Computed values

r²SCAN+rVV10 predicts that GeInSbTe4 [Cm, #8] has a DOS within ~0.4 eV of EF of 0.227 states/eV per atom.
MACE-MPA-0 (machine-learned potential) gives TlYbO2 [R-3m, #166] (remark: doubtful: it relaxed to a cell whose proportions differ from the given one's by over 8%) a K0 of 99 GPa.
DFT-LDA gives Hf2TeSH2Br2 [Pm, #6] (remark: doubtful: it includes the strain energy of another functional's geometry) a ΔEf of -1.29 eV per atom.
HSE predicts that Ir5Sn2 [P4/mmm, #123] (remark: without LO-TO splitting) has a highest optical phonon frequency at Γ of 223 cm-1.